Simulation summary

1. Ga-doped 4H-SiC (P6₃mc, 3.0×10²¹ cm⁻³, 6.25% of C sites substituted), periodic supercell, dopant charge state q = 0, h site next to 4 Si, undoped r2SCAN cell parameters, site point group 3m, SOC not included: TASK on r2SCAN geometries (remark: not checked against measurements; another form is close in energy, and other methods may prefer it; the valence band edge is ill-defined) calculated mean energy of the minority-spin Ga p level in the gap (above the valence band edge) 0.46 eV, calculated bottom of the minority-spin Ga p level in the gap (above the valence band edge) -0.64 eV, calculated top of the minority-spin Ga p level in the gap (above the valence band edge) 1.17 eV, filling of the minority-spin Ga p level in the gap 100 %, share on Ga of the minority-spin Ga p level in the gap 32 %